We ran PBEsol on Na on the Sn site in rock-salt tin(II) telluride (1 out of 16) and found that its calculated HOMO-LUMO gap is 0.000 eV. When orthorhombic hafnium pentatelluride [#63] is calculated with r2SCANh (remark: doubtful), the calculated HOMO-LUMO gap is 0.147 eV. We ran HSE03 on Au substituting for B (6-fold site) in MgB4 [Pnma] (1 in 32) (remark: doubtful: the k-mesh, or the interpolation on it, may be too coarse) and found that its calculated HOMO-LUMO gap is 0.000 eV. When Ge on the N site in trigonal cesium nitrite [#152] (dopant: Ge, 5.56%) is calculated with RS-DDH, the calculated HOMO-LUMO gap is 4.296 eV, the total magnetization of the cell is 1 Bohr magnetons and the maximum spin magnetic moment on a single atom is 0.234 Bohr magnetons. When a neutral As vacancy defect (next to 6 Nb) in monoclinic ordered Ta0.125Nb0.875As0.375P0.625 [#5] (32 atoms per supercell) is calculated with r2SCAN+SOC, the calculated HOMO-LUMO gap is 0.000 eV. When Rh on the Mg site in magnesium oxide (1 out of 27) is calculated with DD-r2SCANH, the calculated HOMO-LUMO gap is 4.809 eV, the total magnetization of the cell is 1 Bohr magnetons and the maximum spin magnetic moment on a single atom is 0.778 Bohr magnetons. We ran DD-r2SCANH on a neutral P vacancy defect in triclinic MgNa3HP2O8 [#2] (45 atoms per supercell) and found that its calculated HOMO-LUMO gap is 7.167 eV, its total magnetization of the cell is 1 Bohr magnetons and its maximum spin magnetic moment on a single atom is 0.866 Bohr magnetons. When a neutral N vacancy defect in rhombohedral ZnLi4N2 [#166] (28 atoms per supercell) is calculated with DD-PBE0, the calculated HOMO-LUMO gap is 0.000 eV. When Si on the Se site in stannite-type copper zinc germanium selenide (1 out of 16) is calculated with LDA, the calculated HOMO-LUMO gap is 0.000 eV. When Rh on the vanadium site in monoclinic lutetium orthovanadate [#15] (1 out of 4) is calculated with AM05, the calculated HOMO-LUMO gap is 0.254 eV. When tetragonal TiFe4Si3 [#123] is calculated with SG4, the calculated HOMO-LUMO gap is 0.000 eV. We ran PBEsol on Sn on the vanadium site in triclinic VBiMnO5 [#2] (1 out of 4) and found that its calculated HOMO-LUMO gap is 0.339 eV.